ZrTi₂AgN (#123), Hf at the Zr position, doped with 25% hafnium | PBEsol+DMFT | maximum dynamically screened moment of a d shell in the paramagnetic state 0.289 μ_B | largest instantaneous d-electron local moment 1.616 μ_B
stannite Cu₂FeSnS₄(100), 8.1 Å thin film | PBEsol+DMFT (remark: not the ground state) | maximum dynamically screened moment of a d shell in the paramagnetic state 2.988 μ_B | largest instantaneous d-electron local moment 3.144 μ_B